Simulation summary

crystal  symmetry  case  theory  remark  energy relative to the Pc order [meV/atom]
TaNbSb$_2$ (tantalum niobium antimonide)  No. 1  Cm order  r²SCAN0  doubtful: it includes the strain energy of another functional's geometry  0.316